Computed values

formula; system; method; remark; binding energy of the Co 2p3/2 photoemission line (zero at the Fermi level, calibrated using one measured line) [eV]
bare Co(0001) slab; "surface Co atom (bonded to 9 Co, and to 2 F of the adsorbate; 0.2 Å above the adsorbate-free surface's top heavy atom) beside reacted NF3 (split into N (on Co) and 3 × F (on Co)), coverage 1.19 per nm²"; r2SCAN ΔSCF on r2SCAN+rVV10 geometries; "its lab check passed, but had no case like this; its calibration, in a metal, may not carry over; other products may be lower; about the mean of a spin-split line"; 778.29